Calculated properties

lanthanum palladium platinum germanide (LaPd2PtGe) [#107]; r2SCAN; absorption cross section per particle volume (C_abs/V) for a small sphere immersed in water, 400 to 700 nm: 16 μm²/μm³; absorption cross section per particle volume (C_abs/V) for a small sphere immersed in water, 700 to 1350 nm: 6.1 μm²/μm³